- BaMo3O10 (P21/c), Ba vacancy: HSE06 hybrid DFT (3+/4+) level relative to the valence band maximum 0.28 eV, (3+/4+) level's depth below the conduction band minimum 3.49 eV, (2+/3+) level relative to the valence band maximum 1.29 eV, (2+/3+) level's depth below the conduction band minimum 2.47 eV, (2−/2+) level relative to the valence band maximum 1.81 eV, (2−/2+) level's depth below the conduction band minimum 1.95 eV
- tetragonal V₂WO₆(001) (P4₂/mnm), top layer VO₂, then WO₂: r2SCAN+U surface energy γ 1.43 J/m2